In$_{2}$Al$_{2}$P$_{3}$As (Cm) by GFN1-xTB (tight binding) -> volume 24 Å³/atom
Li$_{3}$In (I4/mmm), neutral missing indium atom (V$_{\mathrm{In}}$), in the lithium-rich limit, using a cell of 32 atoms by r2SCAN -> defect formation energy 0.3 eV
ordered MgS$_{0.25}$Te$_{0.75}$ (P3m1), neutral interstitial hydrogen atom (H$_{\mathrm{i}}$), 32 atoms per supercell by r2SCAN -> net spin moment of the cell 1 μB, largest spin moment on one atom 0.361 μB
(11-20) ordered Mg$_{0.5}$Hg$_{0.5}$Se surface (R3m), t$_{film}$ = 10.7 Å by rVV10 -> electron affinity 4.7 eV
MoFeCuMg (P4mm) by RPBE -> net moment 0.6 μB/atom
Ca$_{2}$CrWO$_{8}$ (I-4m2) by PBE -> mean electronic relative permittivity 3.354
SiC$_{3}$ (P-4m2) by PBEsol (remark: doubtful: the cell and its end members may not have kept one structure) -> energy of mixing from Si and C in the Fd-3m structure 407.3 meV/atom
FeCo2 (I4/mmm), (001) surface, 10.6 Å film by PBEsol -> mean distance to the nearest neighbour 2.449 Å, distance between the film's outermost nuclei 8.801 Å, shortest distance between two atoms 2.424 Å
In2NP (P3m1), (11-20) surface, 5.8 Å film by HSE03 -> electron affinity 4.5 eV
(101) Na$_{2}$Au surface (I4/mcm), t$_{film}$ = 4.4 Å by PBEsol -> surface energy 0.4 J/m2
GePb$_{3}$C$_{3}$Sn (Pmm2) by LDA -> volume 19 Å³/atom
(11-20) GaAlNAs surface (P3m1), t$_{film}$ = 5.4 Å by PET-OMAD-S (machine-learned potential) -> surface energy 0.5 J/m2